Computed values

Task: estimate the optB88-vdW//rev-vdW-DF2 result for AlH$_{3}$Cl* → AlH$_{3}$* + Cl* on the Al-terminated RuAl(100) surface (remark: this method puts whole depositions too far uphill).
Answer: reaction energy for separately adsorbed reactants and products 0.35 eV

Q: What does r²SCAN+rVV10 give for a free-standing (-111) film of 6 cation layers cut from monoclinic (P21/c) HfO2 (bare, doped with 2 In for Hf and 1 O vacancy per 44 Å² cell, dopants in the outermost cation layer) (remark: not checked against measurements)?
A: The solution energy (taking up bixbyite In2O3 and giving off monoclinic HfO2) is 0.056 eV per In and the vacuum-level offset of the doped film minus that of the undoped film (dopant-side face relative to the opposite face) is -0.63 eV.